Simulation summary

rearranged form of bare monoclinic HfO2(001), then modified (added HCl: 0.9 per nm²), recoil ejection of H from the surface, kick along the outward normal to the H atom, which has 1 H-O bond to the surface and is outermost, 1.06 nm² cell at 0 K, one trajectory after a recoil of 5.566 eV / r2SCAN molecular dynamics / ΔPE at 1.82 fs 2.54 eV / ΔPE at 4.69 fs 4.58 eV / ΔPE at 9.85 fs 5.19 eV / ΔPE at 17.45 fs 5.34 eV